Formula; Symmetry; Theory; Remark; Energy of mixing from AgAlS2 and AgAlO2 in the I-42d structure [meV/atom]
monoclinic Ag2Al2SO3; C2, No. 5; MACE-MPA-0 (machine-learned potential); doubtful: the cell and its end members may not have kept one structure; -10.07